Simulation summary

Crystal, Symmetry, Theory, Volume [Å³/atom]
orthorhombic O5VY2, Pnma, HSE06, 13.2
Pd6PtCu, Fm-3m, r2SCAN, 14.6